Computed values

Task: estimate the RPBE ΔSCF on r²SCAN+rVV10 geometries result for a C atom (in C7H9; bonded to 3 H and C) of the adsorbed product of the step Ru(EtCp)2 → Ru(EtCp)* + EtCp* on clean Ir(111) surface (coverage = 0.98/nm2) (remark: its lab check passed, but had no case like this; the product may have lower forms).
Answer: core-level C 1s binding energy (from the Fermi level, calibrated to one measured line) 284.43 eV

Q: What does r²SCAN with a full core hole give for an O atom (neighbours Ga at 1.88 Å (which has 5 O), Zn at 2.07 Å (5 O), In at 2.08 Å (5 O), Zn at 2.27 Å (5 O); 3.16 Å from the defect) at an O vacancy (charge +2; the missing O was bonded to 3 In; nearest metals In at 2.5 Å, In at 2.6 Å, In at 3.0 Å, Zn at 3.2 Å and Zn at 3.4 Å) in amorphous multicomponent oxide with In, Ga and Zn cations in a mole ratio of 3:1:2 (spectrum broadened by 1 eV, photon energies calibrated using the experimental ZnO peak) (remark: such values missed their lab check; a learned potential made the glass)?
A: The onset of the O K-edge absorption (where the cross-section reaches 0.25 Mb) is 531.56 eV, the centroid of the O K-edge absorption (over 528 to 548 eV) is 538.79 eV, the peak energy of the O K-edge absorption (1st of 3 peaks) is 534.7 eV, the peak energy of the O K-edge absorption (2nd of 3 peaks) is 540.7 eV and the peak energy of the O K-edge absorption (3rd of 3 peaks) is 545.8 eV.

Q: What does PBEsol + defect scattering theory give for S substituting for Ti in an off-center position in titanium disilicide in Fddd (a < b < c) (remark: not checked against measurements; only metastable, as the same atoms are lower as a pair)?
A: The residual resistivity in the dilute limit (averaged over directions) is 27.1 μΩ cm per at.%.

Q: What does HSE06 (partly with r²SCAN force constants) + T-matrix and Boltzmann transport give for the Alᵢ defect in wurtzite gallium(III) nitride in P6₃mc (charge state +1, free-carrier scattering neglected, defect concentration 1 × 10²⁰ cm⁻³, directionally averaged) (remark: the same calculation in r2SCAN missed its lab check on dopants that give free carriers; the defect's scattering is probably a little low; rough, as an atom is too loosely held to be harmonic)?
A: The lattice thermal conductivity at 300 K (with only the defect's force-constant change, as if it had no mass) is 86.5 W/(m K).

Task: estimate the ωB97M-V//r²SCAN+rVV10 with a CCSD(T) cluster correction result for the etch step (*O)2Si(OH)2 + H2O(g) + H2O(g) → (*O)Si(OH)3 + *OH + H2O(g) (H2O breaking the Si-O back bond, with a second H2O as the proton's relay) on a-SiO₂ surface, OH coverage 4.1 nm⁻² (initial first coordination shell of one Si: four O neighbors at 1.60, 1.63, 1.64, 1.64 Å, in-plane cell area 1.45 nm²) (remark: r2SCAN+rVV10 missed its lab check on barriers; a higher saddle may lie on the way; one patch of a glass that a learned potential made; one site of one small amorphous model; the surface is metastable, as it has a lower form).
Answer: reverse barrier (from the adsorbed products) 0.89 eV

Q: What does r²SCAN ΔSCF on r²SCAN+rVV10 geometries give for an N atom (bonded to 2 C and Zr, and to Zr of the surface; one of 2 alike) of intact adsorbed ZrCp(NMe2)3 on hydroxylated m-ZrO₂(-111) slab with 4.5 bridge-bonded OH per nm² of surface (coverage = 0.75/nm2) (remark: not checked against measurements; partly dissociated, with a bond stretched by over 18%; a bond of the surface opens)?
A: The core-level N 1s binding-energy shift (relative to N bonded to 2 C and Zr in gaseous ZrCp(NMe2)3, a mean over 3 such atoms) is -0.31 eV, the initial-state part of the N 1s shift (relative to N bonded to 2 C and Zr in gaseous ZrCp(NMe2)3, a mean over 3 such atoms) is 0.79 eV and the final-state (screening) part of the N 1s shift (relative to N bonded to 2 C and Zr in gaseous ZrCp(NMe2)3, a mean over 3 such atoms) is -1.10 eV.

Q: What does r²SCAN-D4//ωB97X-D3(BJ) give for the gas-phase conversion of Mo(CH₂CHCH₂)₄ to Mo(CH₂CHCH₂)₃Cl via protonolysis by HCl with release of CH₃CHCH₂ (remark: the same calculation in ωB97M-V missed its lab check on activation energies)?
A: The transition-state enthalpy at 298 K (relative to the separated reactants, singlet path, step 1 of 2) is 67.2 kJ/mol.

Q: What does HSE06 give for P_Si-Oᵢ in beta-silicon nitride (M_tot = 1 μ_B at q = -2, M_tot = 0 μ_B at q = -3, metastable state at q = -2) (remark: it has rearranged away from the named sites; one charge is never the lowest (negative U); such values missed their lab check)?
A: The emission width at 0 K (electron capture at charge -2) is 0.73 eV and the emission width at 0 K (hole capture at charge -3) is 0.58 eV.

Q: What does HSE06 on r²SCAN+rVV10 geometries give for a bilayer of GaSe-type GaInSe2 (Se-Ga-In-Se from the bottom) in AbbA CaaC stacking (stacking listed bottom to top, anions in uppercase) (remark: not checked against measurements)?
A: The valence band maximum relative to the vacuum above (at 0.17 of the way from Γ to M) is -6.318 eV, the share of the valence band maximum on layer 1 from the bottom is 35 %, the share of the valence band maximum on layer 2 from the bottom is 65 %, the conduction band minimum relative to the vacuum above (at Γ) is -4.462 eV, the share of the conduction band minimum on layer 1 from the bottom is 71 % and the share of the conduction band minimum on layer 2 from the bottom is 29 %.

Task: estimate the PBEsol result for Bi_Ge-S_Ge in diamond-cubic germanium in Fd-3m (exp. lattice, q = +1, C3v).
Answer: mean distance from S to 3 Ge neighbours (for the defect's S, 64-site cell, one k-point) 2.410 Å

Task: estimate the r2SCAN result for cadmium telluride in F-43m ((110) equi-biaxial tensile straining with free Poisson relaxation perpendicular to the plane).
Answer: mean in-plane true stress (at 0.8% biaxial strain) 0.53 GPa, mean in-plane true stress (at 2% biaxial strain) 1.30 GPa, mean in-plane true stress (at 4% biaxial strain) 2.56 GPa, mean in-plane true stress (at 6% biaxial strain) 3.71 GPa, mean in-plane true stress (at 8% biaxial strain) 4.70 GPa and mean in-plane true stress (at 10% biaxial strain) 5.50 GPa

Task: estimate the PBE0-D3(BJ) on r²SCAN+rVV10 geometries result for the reaction Si-C + H2S → Si-SH + H-C of one molecule with one Si-C bond in amorphous Si₄₀C₄₄H₆₀ (SiC:H, [H] = 42 at.%) (single 1.9 Å bond chosen for low ETS, 4 C around the attacked Si and 4 Si around the leaving C, whose other bonds make 84°, 104° and 136° with this one) (remark: the glass is a bond-switching model).
Answer: calculated gap of the cell at Γ (before the molecule comes) 4.57 eV, calculated gap of the cell at Γ (with the molecule beside it, before it reacts) 4.58 eV, calculated gap of the cell at Γ (at the transition state) 4.10 eV and calculated gap of the cell at Γ (in the product) 4.58 eV

Task: estimate the HSE06 ΔSCF result for a Ge atom (bonded to 1 H at 1.62 Å and 3 Ge at 2.44 Å; bonded to the added H; 3.9 Å into the Ge from the interface) at interstitial H (charge -1; 5.0 Å into the Ge from the interface) in a stack of GeO₂/Ge(001) (remark: atoms' shifts narrowly missed their lab check; one small model of the interface).
Answer: core-level Ge 2p binding-energy shift (relative to the mean line inside the Ge without the defect) -0.44 eV

Q: What does RPBE//rev-vdW-DF2 give for adsorbed Rh(c-CCHCHCHCH)(CO)₂ on Rh(100) (remark: the same calculation in rev-vdW-DF2 missed its lab check; an adsorbate's ring lies on the surface, and has nearly left its metal)?
A: The formation energy (against Rh(s), CH4(g), H2O(g) and H2(g)) is 8.66 eV.

Q: What does ωB97X-D3(BJ) give for the gas-phase reaction Ru(C2H5)Cp(CO)2 + SiF(OH)(OSiH3)2 → Ru(OSiF(OSiH3)2)Cp(CO)2 + C2H6 (second reactant: a molecular model of a silanol beside a fluoride; surface modeled: silica)?
A: The Ru-O distance (new bond in the first product) is 2.06 Å, the Ru-O Mayer bond order (new bond in the first product) is 0.60, the Hirshfeld charge on the Ru in the first product is 0.41 e, the H-C distance (new bond in the second product) is 1.10 Å and the H-C Mayer bond order (new bond in the second product) is 0.98.

Q: What does collision theory for hard spheres 5 Å across give for the gas-phase conversion of AlH(CH₃)₂ to Al(CH₃)₂Br via protonolysis by HBr with release of H₂ (remark: not checked against measurements; no saddle was found, and the real rate may be far lower)?
A: The log10 of an upper bound on the rate constant in cm³ molecule⁻¹ s⁻¹ (100 °C, high-pressure limit) is -9.4, the log10 of an upper bound on the rate constant in cm³ molecule⁻¹ s⁻¹ (200 °C, high-pressure limit) is -9.4, the log10 of an upper bound on the rate constant in cm³ molecule⁻¹ s⁻¹ (300 °C, high-pressure limit) is -9.3 and the log10 of an upper bound on the rate constant in cm³ molecule⁻¹ s⁻¹ (400 °C, high-pressure limit) is -9.3.

Q: What does RPBE//r²SCAN+rVV10 give for the reaction Hf* + 4 F* + 3 HI(g) → Hf vacancy + HfFI3(g) + 3 HF(g) at a top Hf atom (originally bonded to 6 F) on non-crystalline HfOF₂ (simulation cell with a 1.39 nm² cross-section parallel to the surface) (remark: r2SCAN+rVV10 missed its lab check on which materials etch; one site of one small amorphous model)?
A: The overall reaction energy per atom removed is 1.86 eV.

Task: estimate the r2SCAN result for interfacial Mn replacing Al in the CSL-matched NiAl(110)/AlN(000-1) interface with N-terminated wurtzite AlN (Γ = 1/0.93 atoms/nm², 8:11 interface supercell, twisted by 12.4°, AlN lattice strained 3.7% and -2.7%) (remark: not checked against measurements; an idealized interface, with no sites tried inside the AlN).
Answer: segregation energy from a substitutional site in bulk NiAl (negative if bound) (most stable site) -0.22 eV

Q: What does G0W0@ωB97X-D3(BJ)//ωB97X-D3(BJ) give for gaseous Zr(NH2)3 (name: triamidozirconium) (remark: not checked against measurements)?
A: The binding energy of occupied level 1 (counted from the highest, with levels of like energy grouped) is 5.7 eV, the binding energy of occupied level 2 (counted from the highest, with levels of like energy grouped) is 9.2 eV, the binding energy of occupied level 3 (counted from the highest, with levels of like energy grouped) is 9.7 eV, the binding energy of occupied level 4 (counted from the highest, with levels of like energy grouped) is 12.3 eV, the binding energy of occupied level 5 (counted from the highest, with levels of like energy grouped) is 13.1 eV and the binding energy of occupied level 6 (counted from the highest, with levels of like energy grouped) is 15.9 eV.

Task: estimate the LAK on r²SCAN geometries result for an O atom (bonded to 1 Ga and 3 Zn at 1.84 to 2.09 Å) in amorphous multicomponent oxide with In, Ga and Zn cations in a mole ratio of 1:1:4 (defect-free quenched configuration #6) (remark: such values missed their lab check; a learned potential made the glass).
Answer: quadrupole coupling C_Q of ¹⁷O -1.82 MHz

Task: estimate the one-shot HSE06 on r²SCAN+rVV10 orbitals and geometries result for a freestanding (110)-oriented rutile TiO₂ (P42/mnm) film 6 cation layers thick (unpassivated slab, 2×1 in-plane supercell, 1 Ge in place of Ti per 38 Å², dopants in the outermost cation plane) (remark: not checked against measurements; the k-mesh can miss a band edge).
Answer: ionisation energy (face near the dopants) 8.33 eV and ionisation energy (far face) 8.31 eV

Q: What does HSE06 give for the Pb_Ca defect in cubic calcium fluoride (remark: a further charge may be stable)?
A: The highest stable charge is 2 e and the lowest stable charge is -4 e.

Q: What does r²SCAN+rVV10 on rescaled r²SCAN geometries give for one S atom captured by the Zr monovacancy in zirconium mononitride in Fm-3m (remark: not checked against measurements; the lowest interstitial has a host atom off its site, which may take a high barrier to reach; in the undisturbed crystal it would dissolve less, bind to vacancies much more strongly and perhaps move faster; the small cell strains the interstitial, raising its energy)?
A: The log10 of the vacancies per host atom needed to trap half of the S (100 °C) is -26.3, the log10 of the vacancies per host atom needed to trap half of the S (400 °C) is -14.7 and the log10 of the vacancies per host atom needed to trap half of the S (800 °C) is -9.2.

Task: estimate the HSE06 result for the Mn_In defect in cubic indium(III) phosphide in F-43m (M_tot = 4 μ_B at q = 0, M_tot = 5 μ_B at q = -1) (remark: depends on the cell's size; such values missed their lab check).
Answer: relaxation energy (charge 0, from the geometry of charge -1) 0.06 eV, Huang Rhys factor (charge 0, from the geometry of charge -1) 2.8, effective phonon energy (charge 0, along the 0/-1 configuration coordinate) 13 meV, relaxation energy (charge -1, from the geometry of charge 0) 0.07 eV, Huang Rhys factor (charge -1, from the geometry of charge 0) 3.3 and effective phonon energy (charge -1, along the 0/-1 configuration coordinate) 16 meV

Task: estimate the HSE06-D3(BJ)//r²SCAN+rVV10 result for the reaction H* + H* → H2(g) (recombinative desorption) at two neighbouring top atoms (N-H and N-H) on H-precovered InN(000-1) (three out of four top-layer atoms carry H, 1.30 nm² simulation cell) (remark: not checked against measurements).
Answer: reaction energy (to the separated products) 5.06 eV

Q: What does r²SCAN+rVV10 give for antipolar Pbca HfO₂ with a cation-site Sr fraction of 3.12% and O-site vacancy fractions of 1.56% compensating plus 3.12% uncompensated (σ = 0, single SQS configuration, Hf₃₁SrO₆₁)?
A: The volume per cation site is 33.08 Å³.

Q: What does r²SCAN+rVV10 give for one Ti atom on a free-standing octahedral (1T) ZrS₂ monolayer missing one S atom from the upper face and a nearest S atom from the lower face (saddle-point geometry for through-sheet diffusion)?
A: The distance from the sheet's mid-plane is 1.38 Å, the Bader charge of Ti is 1.26 e, the Hirshfeld moment of Ti is 1.03 μB and the net spin moment is 0.0 μB.

Q: What does DD-RSH-CAM give for the Ptᵢ defect in arsenic(III) selenide in C2/m (remark: a lower state may be missing; this method missed its lab check)?
A: The highest stable charge is 2 e and the lowest stable charge is -2 e.

Q: What does r²SCAN+rVV10 give for the Al adatom defect in free-standing monolayer SnO (remark: the same atoms are lower as another defect; an unsure charge correction; such values missed their lab check)?
A: The transition level above valence band (-1/-2) is 4.03 eV, the transition level below conduction band (-1/-2) is -0.62 eV and the transition level relative to the vacuum level (-1/-2) is -1.82 eV.

Task: estimate the transition-state theory on PBEsol with r²SCAN+rVV10's prefactor result for a single W adatom at a B step (with a triangular microfacet) of Os(0001) (remark: the same calculation in r2SCAN+rVV10 missed its lab check on barriers).
Answer: rate per path of descending the step by a hop (25 °C) 4.3e-06 s⁻¹, rate per path of descending the step by a hop (100 °C) 0.016 s⁻¹, rate per path of descending the step by a hop (250 °C) 200 s⁻¹ and rate per path of descending the step by a hop (400 °C) 36000 s⁻¹

Task: estimate the r²SCAN+rVV10 on rescaled rev-vdW-DF2 geometries result for substitutional H at the Pt site 4.0 Å below the Si-terminated PtSi(011) surface (axes b < a < c, H sits at the side of the vacancy, whose formation is included) (remark: the same calculation in rev-vdW-DF2 missed its lab check on pure metals).
Answer: substitution energy (H taken from gaseous ½ H2, Pt returned to solid Pt) 2.37 eV

Q: What does HSE06 on r²SCAN+rVV10 geometries give for a free-standing (001) film of 8 cation layers cut from tetragonal (P42/nmc) HfO2 (indexed on a 3.6 × 3.6 × 5.2 Å cell, with 2 × (O replaced by 2 F) on each face per 25 Å² cell) (remark: not checked against measurements; it may have no barrier to the lower form; only metastable)?
A: The surface energy (mean of both faces, relative to the crystal and free HF and H2O at 0 K) is -0.76 J/m², the energy relative to the bulk monoclinic (P21/c) phase and free HF and H2O at 0 K is 3.2 meV per cation, the energy change from the bare film (per O replaced by 2 F, taking up HF and giving off H2O, negative if favorable) is -1.663 eV and the change in ionisation energy from the bare film (from the bulk band edge, mean of both faces) is 0.50 eV.